{"compound": "step HI* + Cl* → HCl* + I* on Ir(111) with a preadsorbed Cl coverage of 7.8 nm⁻²", "system": "1.03 nm² cell", "method": "harmonic transition-state theory on optB88-vdW//rev-vdW-DF2", "remark": "the same calculation in rev-vdW-DF2 missed its lab check on clean surfaces' barriers; the layer rearranges into a higher form than its reference, and a lower one may exist; the barrier may be too high, as the path starts above the reactants' lowest state; the search may have missed a lower arrangement of the layer", "base-10 logarithm of the per-site forward rate constant in s⁻¹ at 200 °C and unit coverages": 0.9, "base-10 logarithm of the per-site forward rate constant in s⁻¹ at 300 °C and unit coverages": 2.8, "base-10 logarithm of the per-site forward rate constant in s⁻¹ at 400 °C and unit coverages": 4.2, "300 °C reverse rate constant per site at unit coverages, log10(k/s⁻¹)": -4.6}